DFT results

Calculations on Fe$_{3}$GaO$_{6}$ [P$\bar{1}$] with HSE06 yield a calculated direct band gap of 3.59 eV, a density of 5.06 g/cc and an E$_{compound}$ − E$_{competing}$ phases of 19 meV/atom.